Task: estimate the HSE06 on r2SCAN+rVV10 geometries result for a free-standing HfO2 slab (parent phase: tetragonal P42/nmc, orientation: (100), cation layers: 8) (indices for (a, b, c) = (3.6, 3.6, 5.2) Å, 1 HF(ads) per 37 Å² on each side) (remark: not checked against measurements).
Answer: energy of the crystal that it was cut from relative to the bulk monoclinic (P21/c) phase 154.7 meV per cation